## V6Fe12Ga5Ge [Pmmm], (110) surface
r²SCAN results
surface energy γ: 2.40 J m⁻²